Simulation summary

1. PIN in P4/mmm: DFT-PBEsol (remark: doubtful: it includes the strain energy of another functional's geometry) energy of formation -1.8 eV/atom
2. NbFeCa2O6 in P4/mmm: DFT-PBE (remark: doubtful: it includes the strain energy of another functional's geometry) energy of formation -2.5 eV/atom